Computed values

Calculations on subsurface interstitial P under the Al/Sc-terminated Al3Sc(111) surface (1.1 P atoms/nm², most stable site up to 2.15 Å deep) with rev-vdW-DF2 (remark: this method missed its lab check on pure metals; a host atom moved far off its site; metastable, as a structure with a displaced host atom lies over 1 eV lower) yield a solution energy of phosphorus with respect to gaseous PH3 less 3/2 H2 (exothermic negative) of 0.14 eV and a relative energy vs. surface P of 1.50 eV. Calculations on subsurface interstitial H under the Al-terminated γ-TiAl(110) surface (indices of the four-atom cell, 1.5 H atoms/nm², most stable site 2.15 to 4.3 Å deep) with RPBE on rescaled rev-vdW-DF2 geometries (remark: the same calculation in rev-vdW-DF2 missed its lab check on pure metals) yield an E_abs = E(host + H) − E(host) − ½ E(H2, gas) of 0.40 eV and a relative energy vs. surface H of 0.78 eV.